DFT results

| Crystal | Space group | System | Method | Energy of substitution [eV] |
|---|---|---|---|---|
| sodium yttrium pyrophosphate (NaYP2O7) | #4 | Si dopant on a P site (site 1 of 2), 1 out of 8 | PBEsol | 1.54 |
| CaCu2Al2 | #139 | Ga dopant on an Al site, 1 out of 10 | PET-OMat-S (machine-learned potential) | 0.01 |
| La3YPt8 | Cm | Hf substituting for La (next to 4 La and 12 Pt), 1 in 9 | PET-OMat-S (machine-learned potential) | 1.41 |
| D024 TiPt3 | #194 | Cd dopant on a Pt site (site 1 of 2), 1 out of 24 | PBEsol | 1.29 |